crystal & case & method & remark & valence band edge Ev relative to the vacuum above the top surface [eV] & conduction band minimum relative to the top vacuum level [eV] \\
\hline
PtSSe-on-PtSe₂ bilayer, AbC BcA stacked, with the PtSSe layer ordered Se-Pt-S upward & stacking sequence read from the bottom up, capital letters denote anions, lattice-matched by strain & rev-vdW-DF2 & not checked against measurements & -6.197 & -5.359 \\